We ran rev-vdW-DF2 on the sublimation 1/2 Ga2(C7H10F6NO2)2(Me)4(s) → GaC9F6H16NO2(g) (C7H10F6NO2 has SMILES COCCNCC([O-])(C(F)(F)F)C(F)(F)F) (molecular crystal, space group P21/c, 2 formula units per primitive cell, hypothetical packing copied from the In analogue) (remark: this method missed its lab check on differences between like compounds; the molecule's bonds changed as the crystal relaxed, so its structure may be wrong) and found that its zero-point contribution to ΔH_sub is -5.4 kJ mol⁻¹.